[GGA-PBE] CaGa2Sb2 (R-3m), neutral Ca vacancy, 35-atom cell: DOS within ~0.4 eV of E_F = 0.170 states/eV per atom
[HSE] (111)-oriented dibarium silicide surface (Fm-3m), 4.6 Å film: electron affinity = 1.81 eV
[GGA-PBE] In2TlSbS4 (I-42m) (remark: doubtful: the cell and its end members may not have kept one structure): Tl3SbS4–In3SbS4 mixing energy (I-43m endmembers as reference) = 0.761 meV/atom
[HSE] Zn5Cd5S2Te8 (P1): calculated maximum gap around the Fermi energy = 1.198 eV, calculated E_gap (HOMO-LUMO) = 1.198 eV
[GGA-PBE] TaNb2C3 (tantalum niobium carbide) (P2/m), neutral Nb-site vacancy (site 3 of 3), 24-atom cell: DOS within ~0.4 eV of E_F = 0.311 states/eV per atom
[GGA-PBE] CsReN2F2 (C2/c), (001) surface, 12.2 Å film (remark: doubtful: it includes the strain energy of another functional's geometry): surface energy = -0.01 J m⁻²
[GGA-PBEsol] β-nickel diarsenide: E_f = -0.30 eV per atom
[RPBE] D022 TiAl3 (I4/mmm): DOS within ~0.2 eV of E_F = 0.428 states/eV per atom, mean magnitude of the group velocity on the Fermi surface = 4.663 10⁵ m/s
[GGA-PBEsol] TiZnTe4 (titanium zinc telluride) (P2/m), (100) surface, 5.9 Å film: E_vac − E_F = 5.18 eV
[rev-vdW-DF2] AlBN2 (Cm): lattice parameter a = 10.88 Å, length of lattice vector b = 2.742 Å, cell parameter along the c axis = 7.653 Å
[GGA-PBEsol] (10-10)-oriented tantalum mononitride surface (P6_3/mmc), 7.5 Å film: surface energy = 2.48 J m⁻²
[PBE+D3] rhombohedral bismuth triselenide (R-3m), sheet, 1 layer: electron affinity = 4.99 eV
[LDA] vanadium dioxide, (100) film, about 9 Å thick, with S for the outermost O: DOS within ~0.2 eV of E_F = 0.513 states/eV per atom, spin polarization around the Fermi energy = 51.17 %, maximum local spin moment = 0.965 μB
[PET-OMat-S (machine-learned potential)] (010)-oriented SnSi3CGe3 surface (Cm), 9.5 Å film: surface energy = 0.68 J m⁻²
[r²SCAN] α-quartz GeO2 (P3221), neutral Ge vacancy, 27-atom cell, Ge-rich (remark: doubtful: it includes the strain energy of another functional's geometry): defect formation energy = 11.99 eV
[GGA-PBE] Hf6CN5 (P-3m1), O substituting for N (site 1 of 3), 1 in 15: energy of substitution = -1.30 eV
[MACE-MPA-0 (machine-learned potential)] LiNa3Cs4Si2O8 (P1): elastic Debye temperature θ_D = 204.8 K
[GGA-PBEsol] CuInF4 (C2/m), Sn substituting for In, 1 in 5: lattice parameter a = 6.886 Å, length of lattice vector b = 7.191 Å, cell parameter along the c axis = 3.391 Å, average distance from the dopant site to its 6 nearest neighbors = 2.354 Å, volume change per atom = -0.670 %
[HSE06@PBE] Ge3SSeTe (P3m1), neutral Se-site vacancy, 24-atom cell (remark: doubtful: the step to a band edge, which was taken from another method's bands, may not hold here): calculated maximum gap around the Fermi energy = 0.689 eV, calculated E_gap (HOMO-LUMO) = 0.689 eV
[HSE] (100)-oriented SnPb4SeTe4 surface (Imm2), 9.1 Å film: electron affinity = 3.68 eV
[GGA-PBE] lithium hexafluorophosphate (R-3), under +3% of biaxial strain in the (0001) plane (on the ordered crystal's own axes): lattice parameter a = 5.219 Å, cell parameter along the c axis = 12.61 Å [observed: unstrained LiPF6 (rhombohedral, hexagonal axes, R-3): a = 4.932, c = 12.65 Å]
[AM05] intermetallic LiHg3, (0001) film, about 7 Å thick: E_vac − E_F = 2.83 eV
[LDA] HfSTe (P-6m2), neutral Te-site vacancy, 24-atom cell, from the pure elements (remark: doubtful: it includes the strain energy of another functional's geometry): defect formation energy = 1.73 eV
[PET-MAD-S 1.6 (machine-learned potential)] Be2Si2As3P (Pm), Sb substituting for Si (next to 2 As and 2 P), 1 in 8: energy of substitution = 1.40 eV